First-principles data

## BaGeF in R-3m
SevenNet-l3i5 (machine-learned potential) results
bulk modulus: 46 GPa

## AlRhTiMg in F$\bar{4}$3m
PET-OMat-S+D3(BJ) (machine-learned potential) results
bulk modulus: 139 GPa

## ordered Cd$_{0.75}$Mg$_{0.25}$S$_{0.5}$Te$_{0.5}$ in R3m
PET-OMAD-S (machine-learned potential) results
bulk modulus: 47 GPa

## CaPb2AsBr2Cl in P4/mmm
PET-OMAD-S (machine-learned potential) results
bulk modulus: 36 GPa